formula; symmetry; system; theory; closest O-C contact [angstrom]; closest O-Nb contact [angstrom]; distance between the O atom and the closest C site of the perfect lattice [angstrom]; site-to-site distance d for the O jump [angstrom]
NbC (columbium carbide); Fm-3m; migration of the O interstitial, at the rate-limiting saddle point for three-dimensional migration, O adjacent to 4 C and 3 Nb, while at equilibrium O replaces one C and pushes it off its site; DFT-r2SCAN; 1.80; 2.05; 1.54; 1.00